Simulation summary

## Ru (P63/mmc), jump of one solute Ga atom into a neighboring Ru vacancy, 2.7 Å jump with fractional vector 1, 1, 0
RPBE results
remark: not checked against measurements
saddle-point energy relative to the initial state: 0.64 eV